formula & system & theory & remark & mean Cd nearest-neighbour bond length [Å] & off-centre displacement of cadmium [Å] & average bond length of the replaced host atom before doping [Å] \\
\hline
BP (F-43m) with Cd on 3.12% of the B sites (1.3×10²¹ cm⁻³) & periodic array of neutral dopants, at the undoped r2SCAN lattice, site symmetry -43m & r2SCAN & not checked against measurements & 2.297 & 0.00 & 1.964 \\